Simulation summary

Within DFT-r2SCAN, Mn$_3$Pd$_3$P$_2$ (No. 189) is found to have a largest atomic moment of 3.93 μB, a magnetisation of 1.22 T, a size of the spin polarisation at Fermi level of 14 % and a lead of parallel spins over the best other order of 28 meV per magnetic atom. Within DFT-r2SCAN, antiperovskite Mn$_3$PdN (No. 221) is found to have a largest atomic moment of 3.32 μB, a magnetisation of 0.00 T, a size of the spin polarisation at Fermi level of 0.0 % and a lead of parallel spins over the best other order of -104 meV per magnetic atom. Within DFT-r2SCAN, Ce$_4$NiPbSb$_3$ (No. 71) is found to have a largest atomic moment of 1.06 μB, a magnetisation of 0.02 T, a size of the spin polarisation at Fermi level of 10 % and a lead of parallel spins over the best other order of -5 meV per magnetic atom. BaLu$_2$NiO$_5$ (No. 71) was studied in r2SCAN+U, where its largest atomic moment equals 1.60 μB, its magnetisation equals 0.00 T and its lead of parallel spins over the best other order equals -60 meV per magnetic atom. lithium osmate (No. 12) was studied in DFT-r2SCAN, where its largest atomic moment equals 1.24 μB and its magnetisation equals 0.00 T. Mn$_2$RhCu (No. 139) was studied in DFT-r2SCAN, where its largest atomic moment equals 3.85 μB, its magnetisation equals 0.00 T, its size of the spin polarisation at Fermi level equals 0.0 % and its lead of parallel spins over the best other order equals -186 meV per magnetic atom. Within DFT-PBE, antiperovskite manganese copper nitride is found to have a largest atomic moment of 2.47 μB, a magnetisation of 0.00 T, a size of the spin polarisation at Fermi level of 0.0 % and a lead of parallel spins over the best other order of -108 meV per magnetic atom. Measurements on Mn3CuN (tetragonal, P4/mmm) find an ordered moment of 2.85 μB (for Mn, Mn I and II sites, approximate). Within DFT-r2SCAN, WMn$_2$B$_4$ (No. 71) is found to have a largest atomic moment of 2.16 μB, a magnetisation of 0.82 T, a size of the spin polarisation at Fermi level of 29 % and a lead of parallel spins over the best other order of 19 meV per magnetic atom. B2 MnHg was studied in DFT-r2SCAN, where its largest atomic moment equals 4.25 μB, its magnetisation equals 0.00 T, its size of the spin polarisation at Fermi level equals 0.0 % and its lead of parallel spins over the best other order equals -56 meV per magnetic atom. Experiment gives MnHg (Pm-3m) an ordered moment of 3.7 μB (powder, for Mn, neutron diffraction). Within r2SCAN+rVV10, K$_2$MnI$_4$ (No. 11) is found to have a largest atomic moment of 4.40 μB, a magnetisation of 0.00 T and a lead of parallel spins over the best other order of -2 meV per magnetic atom. Within DFT-r2SCAN, Ag$_2$FeCrO$_4$ (No. 10) is found to have a largest atomic moment of 3.90 μB, a magnetisation of 0.24 T and a lead of parallel spins over the best other order of -38 meV per magnetic atom. Within DFT-r2SCAN, Hg$_2$ReF$_6$ (No. 12) is found to have a largest atomic moment of 1.41 μB, a magnetisation of 0.00 T and a lead of parallel spins over the best other order of -7.5 meV per magnetic atom.